- ScHfAu4Si2 (Amm2): DFT-HSE06 formation energy -0.50 eV/atom
- C4Cl4S3 (P-1, #2): r2SCAN+rVV10 theoretical smallest direct gap 2.032 eV
- Ga2AlN2P (P3m1), at 5 GPa: DFT-HSE06 density of states within about 0.2 eV of the Fermi level 0.034 states/eV per atom
- MgCdSeTe (P3m1, #156): DFT-PBEsol (remark: doubtful) long-wavelength refractive index (mean over directions) 2.583
- C6H8Br4Hg2N2 (P-1, #2): PET-MAD-S 1.6+D3(BJ) (machine-learned potential) bulk modulus 12 GPa
- Y2CoMnCSi2 (Cm, #8), uniaxial strain ∥ [001]: -1%: DFT-r2SCAN longest distance from Co to its first shell of neighbours 1.825 Å, mean transverse strain 0.248 %
- CH3GeNO (Pnma, #62): r2SCAN+D3(BJ) hole mass (harmonic mean over directions) 2.605 m_e
- RuFe3Ga4 (P4/mmm, #123): PET-OMat-S (machine-learned potential) volume 12.9 Å³/atom
- ordered In0.8Al0.2As (Cm, #8): DFT-HSE06 density 5.262 g/cm³, mean distance to the nearest neighbour 2.567 Å, lattice constant a 14.09 Å, lattice constant b 4.252 Å, lattice constant c 10.41 Å, β of the conventional cell 119.5 °
- KNaMnCl6 (P312, #149): HISS largest spin moment on one atom 3.337 μB
- Nb2CoCu (I4/mmm): r2SCAN+rVV10 density of states within about 0.2 eV of the Fermi level 0.840 states/eV per atom
- Zr2NbSb (P4/mmm, #123): PBEsol+DMFT largest lasting moment of a d shell in the paramagnet 0.145 μB, largest instantaneous moment of a d shell 1.719 μB, mass enhancement of the quasiparticles 1.061
- K2O (P42/mnm): TM (remark: doubtful) hole mass (harmonic mean over directions) 4.067 m_e
- half-Heusler TiPtGe (F-43m): PBEsol+DMFT theoretical band gap 0.87 eV
- CaZrSiGeO7 (P1, #1), biaxial ε_∥ = -2.4%, (001) plane: DFT-HSE06 theoretical smallest direct gap 6.575 eV, energy relative to the unstrained cell 11.15 meV/atom, mean in-plane stress, positive in tension -5.619 GPa
- Pt4MgGa5 (Cm), +1% uniaxial strain along [001]: DFT-r2SCAN lattice constant a 12.97 Å, lattice constant b 4.216 Å, lattice constant c 7.390 Å, density 11.55 g/cm³, mean distance to the nearest neighbour 2.553 Å, shortest distance from Pt to its first shell of neighbours 2.498 Å